Computed values

Compound	Symmetry	System	Functional	Result
ZrMo2SnTe8	P2/m	at 4 GPa	vdW-DF-cx	density of electronic states g(E) within roughly 0.4 eV on either side of the Fermi level 0.641 states/eV per atom
orthorhombic Y$_{4}$SiGeTe$_{2}$	Imma	Imma ordering, 62% unlike pairs	DFT (r2SCAN)	density of electronic states g(E) within roughly 0.4 eV on either side of the Fermi level 0.246 states/eV per atom; ΔE relative to the P2/m configuration 55.05 meV atom⁻¹
tetragonal Mo$_{2}$Ca$_{3}$O$_{7}$	I4/mmm	-	DFT (PBEsol)	density of electronic states g(E) within roughly 0.4 eV on either side of the Fermi level 0.384 states/eV per atom
orthorhombic Co$_{2}$RhNiMg$_{4}$Sb$_{4}$	I222	-	HISS	density of electronic states g(E) within roughly 0.4 eV on either side of the Fermi level 0.243 states/eV per atom; spin polarisation near the Fermi level 2.99 %; maximum spin magnetic moment on a single atom 1.725 μB
Sr4Ni3AuIn4	Pm	-	optPBE-vdW	density of electronic states g(E) within roughly 0.4 eV on either side of the Fermi level 0.620 states/eV per atom
orthorhombic NiCoRu$_{2}$Sr$_{4}$Si$_{4}$	Aem2	-	optPBE-vdW	density of electronic states g(E) within roughly 0.4 eV on either side of the Fermi level 0.653 states/eV per atom
orthorhombic Bi$_{2}$Zr$_{3}$As	Cmcm	constrained to the Zr$_{3}$Bi$_{2}$Sb lattice	r2SCAN+SOC	density of electronic states g(E) within roughly 0.4 eV on either side of the Fermi level 0.558 states/eV per atom
monoclinic Pb$_{10}$Ca$_{3}$Sr$_{3}$	C2	-	DFT (PBEsol)	density of electronic states g(E) within roughly 0.4 eV on either side of the Fermi level 0.478 states/eV per atom
orthorhombic SnVS$_{3}$Se	Ima2	-1% equibiaxial strain in (001)	DFT (PBEsol)	density of electronic states g(E) within roughly 0.4 eV on either side of the Fermi level 0.512 states/eV per atom; spin polarisation near the Fermi level 32.09 %; maximum spin magnetic moment on a single atom 0.780 μB; total energy per atom referenced to zero strain 0.917 meV atom⁻¹; mean in-plane normal stress in the tension-positive convention -0.674 GPa
La3Te4	I-43d	-	HSE12	density of electronic states g(E) within roughly 0.4 eV on either side of the Fermi level 0.598 states/eV per atom
InSb	Cmcm	+1% biaxial strain in the (010) plane	hybrid DFT (HSE06)	density of electronic states g(E) within roughly 0.4 eV on either side of the Fermi level 0.332 states/eV per atom
cubic TlPdZrLi	P$\bar{4}$3m	-	WC	density of electronic states g(E) within roughly 0.4 eV on either side of the Fermi level 0.342 states/eV per atom
monoclinic Ge$_{6}$Si$_{5}$C$_{5}$	Cm	under 6 GPa pressure	DFT (LDA)	density of electronic states g(E) within roughly 0.4 eV on either side of the Fermi level 0.220 states/eV per atom
tetragonal Np$_{2}$Te$_{5}$	P4$_{2}$/nmc	+1.5% axial strain in the [110] direction	r2SCAN+SOC	density of electronic states g(E) within roughly 0.4 eV on either side of the Fermi level 0.758 states/eV per atom; maximum spin magnetic moment on a single atom 3.373 μB; maximum on-site orbital magnetic moment (absolute value) 1.487 μB
monoclinic La$_{6}$PAs$_{5}$	C2/m	sheared by +1.5% between the [001] and [010] axes	DFT (PBEsol)	density of electronic states g(E) within roughly 0.4 eV on either side of the Fermi level 0.179 states/eV per atom; total energy per atom referenced to zero strain 0.881 meV atom⁻¹; tangential stress 0.663 GPa
rhombohedral Ni$_{3}$Co$_{6}$WTi$_{2}$	R3m	-	hybrid DFT (HSE06)	density of electronic states g(E) within roughly 0.4 eV on either side of the Fermi level 0.459 states/eV per atom